DFT results

At the PET-OMat-S (machine-learned potential) level, Ru2HfGe2 (space group I4/mmm) shows a heat of formation of -0.33 eV/atom.

According to rVV10, WMoSe3Te (space group P3m1) has a heat of formation of -0.40 eV/atom.